Simulation summary

## hexagonal diamond silicon (P6_3/mmc, #194), -1.5% equibiaxial strain in (0001)
PBE results
computed minimum vertical band gap: 1.307 eV
experiment: unstrained Si (Fd-3m): smallest direct gap = 3.4 eV (298 K, at Γ)

## AlB2As3 (P-3m1), at 4.5 GPa
r2SCAN results
density of states within about 0.4 eV of the Fermi energy: 0.317 states/eV per atom

## AlB3N3As (P3m1, #156), pressurized to 2 GPa
r2SCAN+D3(BJ) results
a: 2.657 angstrom
lattice parameter c: 13.88 angstrom
ρ: 3.452 g cm⁻³
mean nearest-neighbour distance: 1.751 angstrom
min. As–1NN distance: 2.171 angstrom
d_max from As to its first coordination shell: 2.171 angstrom

## MoWN2 (Pmm2, #25), uniaxial strain ε = +2% along [100]
revTPSS results
average Fermi velocity: 5.247 10⁵ m/s

## ZnCdTe2 (P3m1, #156), +3% equibiaxial strain in (0001)
PBEsol results
remark: without LO-TO splitting
top zone-centre optical mode: 172 cm⁻¹

## Zr3CoO4F6 (Fm-3m, #225)
PBE+U results
atomic volume: 11.3 Å³ per atom

## Heusler SnMnNi2 (Fm-3m, #225), -2.25% equibiaxial strain in (111)
PBEsol results
a: 5.912 angstrom
ρ: 9.365 g cm⁻³
mean nearest-neighbour distance: 2.530 angstrom
min. Mn–1NN distance: 2.523 angstrom
d_max from Mn to its first coordination shell: 2.669 angstrom
(111) out-of-plane strain: 1.910 %
experiment: unstrained SnMnNi2 (L2_1 (Heusler), Fm-3m): a = 6.048 Å

## CaCsClI2 (P4/mmm, #123)
LDA results
remark: doubtful: it includes the strain energy of another functional's geometry
enthalpy of formation: -2.25 eV atom⁻¹